DFT results

r²SCAN ΔSCF on r²SCAN+rVV10 geometries gives a C atom (in C3H6O; bonded to 3 H and C; one of 2 alike) of reacted acetone (turned into C4H9O (with CH3 from the slab, on Si)) on (101) surface of α-cristobalite SiO<sub>2</sub> bearing 2.4 trimethylsiloxy and 2.4 OH groups per square nanometer (coverage 0.61 per nm²) (remark: its lab check passed, but had no case like this; one of several forms of this termination; other products may be lower) a C 1s binding energy (referenced to the vacuum level of the adsorbate-free surface, calibrated to one measured line) of 289.17 eV.